non-crystalline Ga-Zn oxide of metal composition Ga:Zn = 5:1, O atom (neighbours Ga at 1.86 Å (which has 5 O), Ga at 1.87 Å (3 O), Ga at 1.87 Å (4 O); 2.99 Å from the defect) at an O vacancy with one H 2.3 Å away (charge 0; as H on metal; the missing O was bonded to 3 Ga; the metals nearest to the vacant site are Ga at 1.8 Å, Ga at 2.0 Å, Ga at 2.2 Å, Ga at 3.1 Å and Zn at 3.4 Å) / LAK on r2SCAN geometries (remark: a learned potential made the glass; this form is never the stable one in HSE06) / integrated s spin density within the atom's PAW sphere: 0.006 electrons / p-projected spin density integrated over the atomic PAW sphere: 0.039 electrons
amorphous InGaZnO4 quenched at 3 K/ps, H atom (neighbours Ga at 1.62 Å (which has 3 O), Zn at 1.96 Å (4 O); nearest O at 2.50 and 2.75 Å) at an O vacancy holding one H (charge 0; as H on metal; the missing O was bonded to 1 In, 1 Ga and 2 Zn; nearest metals Ga at 2.0 Å, In at 2.1 Å, Zn at 2.1 Å, Ga at 2.9 Å and Zn at 3.3 Å) / r²SCAN (remark: a learned potential made the glass; this form is never the stable one in HSE06) / integrated s spin density within the atom's PAW sphere: 0.009 electrons
non-crystalline Ga-Zn oxide of metal composition Ga:Zn = 1:1, Ga atom (neighbours O at 1.85, 1.87 and 1.90 Å; H at 1.63 Å; nearest metal Zn at 2.95 Å; 1.63 Å from the defect) at an O vacancy holding one H (charge 0; as H on metal; the missing O was bonded to 3 Ga; nearest metals Ga at 1.9 Å, Ga at 2.0 Å, Ga at 2.4 Å, Zn at 2.9 Å and Zn at 3.4 Å) / r²SCAN (remark: a learned potential made the glass; it may ionize in a larger cell; this form is never the stable one in HSE06) / integrated s spin density within the atom's PAW sphere: 0.066 electrons / p-projected spin density integrated over the atomic PAW sphere: 0.047 electrons / d spin density integrated over the atom's PAW sphere: 0.001 electrons
amorphous In-Ga-Zn oxide (In:Ga:Zn = 5:1:6), O atom (neighbours In at 2.12 Å (which has 4 O), In at 2.26 Å (4 O), In at 2.30 Å (6 O), In at 2.43 Å (6 O); 2.53 Å from the defect) at an O vacancy holding one H (charge 0; as H on metal; the missing O was bonded to 2 In and 2 Zn; nearest metals Zn at 1.9 Å, In at 2.0 Å, In at 2.0 Å, Zn at 2.3 Å and Zn at 3.1 Å) / r²SCAN (remark: a learned potential made the glass; it may ionize in a larger cell; this form is never the stable one in HSE06) / integrated s spin density within the atom's PAW sphere: 0.004 electrons / p-projected spin density integrated over the atomic PAW sphere: 0.053 electrons
non-crystalline In-Ga oxide of metal composition In:Ga = 1:5, Ga atom (neighbours O at 1.79, 1.83, 1.85 and 1.90 Å; nearest metal Ga at 2.89 Å; 3.77 Å from the defect) at an O vacancy holding one H (charge 0; as H on metal; the missing O was bonded to 1 In and 2 Ga; nearest metals Ga at 1.7 Å, In at 1.9 Å, Ga at 2.3 Å, Ga at 3.3 Å and In at 3.4 Å) / LAK on r2SCAN geometries (remark: a learned potential made the glass; this form is never the stable one in HSE06) / integrated s spin density within the atom's PAW sphere: 0.004 electrons / p-projected spin density integrated over the atomic PAW sphere: 0.004 electrons / d spin density integrated over the atom's PAW sphere: 0.001 electrons
non-crystalline In-Zn oxide of metal composition In:Zn = 1:3, In atom (neighbours O at 2.09, 2.09, 2.11, 2.17 and 2.43 Å; nearest metal Zn at 2.83 Å; 4.85 Å from the defect) at an O vacancy holding one H (charge 0; as H on metal; the missing O was bonded to 4 Zn; nearest metals Zn at 1.9 Å, Zn at 2.1 Å, Zn at 2.1 Å, Zn at 2.7 Å and Zn at 3.3 Å) / HSE06 on r2SCAN geometries (remark: a learned potential made the glass; the structure isn't a minimum in HSE06; it may ionize in a larger cell; this form is never the stable one in HSE06) / integrated s spin density within the atom's PAW sphere: 0.004 electrons / p-projected spin density integrated over the atomic PAW sphere: 0.001 electrons / d spin density integrated over the atom's PAW sphere: 0.000 electrons
non-crystalline Ga-Zn oxide of metal composition Ga:Zn = 2:1, O atom (neighbours Ga at 1.87 Å (which has 4 O), Ga at 1.94 Å (3 O), Zn at 1.94 Å (3 O); 2.87 Å from the defect) at an O vacancy (charge +1; the missing O was bonded to 2 Ga and 1 Zn; nearest metals Ga at 1.9 Å, Zn at 2.5 Å, Zn at 2.9 Å, Ga at 3.2 Å and Ga at 3.5 Å) / r²SCAN (remark: a learned potential made the glass; this form is never the stable one in HSE06) / integrated s spin density within the atom's PAW sphere: 0.017 electrons / p-projected spin density integrated over the atomic PAW sphere: 0.053 electrons
non-crystalline In-Ga oxide of metal composition In:Ga = 1:1, H atom (neighbours Ga at 1.63 Å (which has 3 O), In at 1.99 Å (4 O); nearest O at 2.45 and 2.65 Å) at an O vacancy holding one H (charge 0; as H on metal; the missing O was bonded to 1 In and 2 Ga; nearest metals In at 2.1 Å, Ga at 2.1 Å, Ga at 2.2 Å, Ga at 3.1 Å and In at 3.4 Å) / HSE06 on r2SCAN geometries (remark: a learned potential made the glass; this form is never the stable one in HSE06) / integrated s spin density within the atom's PAW sphere: 0.005 electrons